First-principles data

reaction Si2H6* → 2 SiH3* on Si-terminated C54-TiSi2(111) precovered with 5.9 I per nm², lateral cell area: 1.36 nm² / rev-vdW-DF2 (remark: not checked against measurements; the surface itself rearranges; the layer has a lower arrangement that the search missed) / surface reaction energy ΔE, each adsorbate in its own cell: -0.53 eV
β-Si<sub>3</sub>N<sub>4</sub>(0001) carrying 6.0 F nm⁻² and 6.0 NH nm⁻², C atom (in CH3; bonded to 3 H, and to Si of the surface) of reacted AlMe2(OiPr) (split into C4H10AlFO (with F from the slab, on F) and CH3 (on Si)), areal coverage of 0.67 per square nanometer / r²SCAN ΔSCF on r²SCAN+rVV10 geometries (remark: not checked against measurements; other products may be lower) / C 1s CLS (reference: C bonded to 3 H and Al in AlMe2(OiPr) gas): -0.38 eV